Calculated properties

Task: estimate the optB88-vdW//rev-vdW-DF2 result for the cyclic surface species cyclo[CH(SiI)CHCHCHCH] on the mixed cobalt/silicon-terminated CoSi(100) face (remark: the same calculation in rev-vdW-DF2 missed its lab check).
Answer: formation energy referenced to gas-phase HI, SiH4, CH4 and H2 2.79 eV

Q: What does PBEsol on HSE06 geometries give for an O dopant on an As site (O_As) in zinc-blende gallium monoarsenide (charge 0, spin 1/2, about C3v symmetry, nucleus: Ga with 3 As at 2.46 Å, with the most spin) (remark: this charge is never the stable one; the isotropic part lacks core polarization)?
A: The ⁶⁹Ga isotropic hyperfine coupling is 1193 MHz and the ⁶⁹Ga anisotropic hyperfine parameter b (A∥ = a + 2b) is 57.0 MHz.

Task: estimate the r2SCAN+rVV10 result for a stack of two identically oriented InSe monolayers with a lateral offset midway between those of AbbA BccB and AbbA CaaC (sites lettered from the bottom, anions in capitals, in an applied vertical field D/ε0, positive upward, atoms held fixed) (remark: not checked against measurements).
Answer: energy relative to AbbA BccB stacking at 2 V/nm 18.75 meV per unit cell

Q: What does a collision-limit estimate on ωB97M-V//PBE0-D3(BJ) with Lindemann falloff give for the gas-phase reaction TiI3 → TiI2 + I (remark: not checked against measurements; unsure, as CCSD(T) disagrees)?
A: The log₁₀ k_ub (s⁻¹), upper bound at T = 300 °C and p(N2) = 100 Pa is -9.6.

Q: What does LDA on r2SCAN+rVV10 geometries give for Ce in place of Hf at the 180° domain wall on (100) in polar orthorhombic (Pca21) HfO2 (with the tetragonal pattern kept and the polar layers in register, charge 0, defect at (0, 0, 0) of the non-polar parent's cell, one defect per 51 Å² of wall, wall moving with oxygen staying in its cation tetrahedron) (remark: not checked against measurements; depends on the cell's width)?
A: The activation energy for motion of an equal area of pristine domain wall is 0.316 eV.

Q: What does HSE06 on r2SCAN geometries give for a Ga atom (bonded to 5 O; to 4 O without the defect; 3.48 Å from the defect) at interstitial H (charge +1; as a hydroxyl; nearest metals Zn at 2.5 Å, In at 2.5 Å, Ga at 2.5 Å, Zn at 2.6 Å and In at 2.7 Å) in In-Ga-Zn oxide (amorphous, 1:3:2 metal atomic ratio) (remark: such values missed their lab check; a learned potential made the glass)?
A: The quadrupole interaction constant C_Q of the ⁷¹Ga nucleus is 6.5 MHz.

Q: What does transition-state theory on HSE06-D3(BJ)//r2SCAN+rVV10 give for the reaction OH* + Si(nBu)(OH)3 → C4H11O3Si* + H2O (Si(nBu)(OH)3 = butyltrihydroxysilane) on methyl-terminated amorphous SiO2 with residual OH (2.8 Si-CH3 and 1.4 OH per nm²), a model of SiOCH (1.45 nm² cell, gas at 10 Pa) (remark: r2SCAN+rVV10 missed its lab check on sticking probabilities; one patch of a glass that a learned potential made; the slab may have a lower form; with estimated vibrations)?
A: The log10 of the net rate per site in s⁻¹ at 150 °C, ignoring competing reactions is -6.9, the log10 of the net rate per site in s⁻¹ at 250 °C, ignoring competing reactions is -6.2, the log10 of the net rate per site in s⁻¹ at 350 °C, ignoring competing reactions is -5.7 and the log10 of the net rate per site in s⁻¹ at 450 °C, ignoring competing reactions is -5.3.

Q: What does r2SCAN-D4//ωB97X-D3(BJ) give for the gas-phase dissociation GeF4(NMe3) → GeF4 + NMe3 (remark: not checked against measurements)?
A: The dissociation energy at 0 K is 1.04 eV.

Task: estimate the transition-state theory on optB88-vdW//r2SCAN+rVV10 result for the reaction C2H3O2* + H2O → AcOH + OH* at a full inhibitor layer of acetic acid (bound by AcOH → C2H3O2* + ½ H2; 7.6 per nm²) on Ru(0001) (clean surface) (1.57 nm² cell, gas at 10 Pa) (remark: r2SCAN+rVV10 missed its lab check on layers' densities and losses; includes a rearrangement of the surface).
Answer: Arrhenius activation energy of the reaction from the adsorbed state at 250 °C 1.11 eV and log10[k(250 °C)/s⁻¹] for the adsorbed precursor state reacting 3.0

Task: estimate the r2SCAN+rVV10//rev-vdW-DF2 result for CH3N(CH2)CH2 on the Al-terminated (100) surface of RuAl (remark: the same calculation in rev-vdW-DF2 missed its lab check).
Answer: formation energy (gas-phase references: CH4, NH3, H2) 2.63 eV

Q: What does DFT-r2SCAN give for the H-N pair (H_i–N_i) in 4H-carborundum (4H polytype, charge 0, Cs symmetry, local vibrational mode: the 2nd highest of 8, a bend or wag of H across its bond to C)?
A: The fractional contribution of the defect's hydrogen atom to the kinetic energy of the mode is 0.88, the fractional contribution of the defect's nitrogen atom to the kinetic energy of the mode is 0.08, the squared amplitude of the normalized mass-weighted eigenvector on a C atom 1.09 Å from the defect H is 0.03 and the angle between the c axis and the displacement of the defect H atom is 50 deg.

Task: estimate the optB88-vdW//r2SCAN+rVV10 result for HfCl4 adsorbed on a full inhibitor layer of bis(dimethylamino)dimethylsilane (bound by SiMe2(NMe2)2 + H* → SiC4H12N* + C2H7N; 2.3 per nm²), less one molecule per cell, on hydroxylated (-111) surface of monoclinic ZrO2, with 4.5 bridging OH groups per nm² (1.33 nm² cell) (remark: not checked against measurements; includes a rearrangement of the surface).
Answer: molecular adsorption energy (negative if bound) -3.03 eV

Task: estimate the HSE06 (relaxed in HSE06) result for H2 as a molecular interstitial in an amorphous oxide with cation composition In:Zn = 2:1 (mean over sites beside voids, Fermi level at the conduction band minimum, against H2 gas) (remark: a learned potential made the glass; not checked against measurements).
Answer: formation energy (charge 0, where H2 splits as it settles) -0.18 eV and formation energy E_f of the intact H2 molecule with charge 0 0.36 eV

Task: estimate the optB88-vdW//r2SCAN+rVV10 result for CF3COOH adsorbed on bare Cu(111) (0.88 nm² cell) (remark: not checked against measurements).
Answer: molecular adsorption energy (negative if bound) -0.46 eV

Q: What does PBE0-D3(BJ)//ωB97X-D3(BJ) give for the gas-phase dissociation C2H3 → C2H2 + H (parent molecule: vinyl radical) (remark: not checked against measurements)?
A: The dissociation energy at 0 K is 1.72 eV.

Task: estimate the PBEsol on r2SCAN+rVV10 geometries result for a TiO2/SiO2 superlattice (rutile phase, (001) stacking) (5 and 1 cation planes in turn, stress-free, space group C2/m, the ideal rutile cell's axes a ≤ b) (remark: not checked against measurements).
Answer: mean Born dynamical charge of oxygen in the a direction -2.82 e, bb component of the Born effective charge tensor averaged over O sites -2.82 e and mean O Born charge Z* parallel to the c axis -3.40 e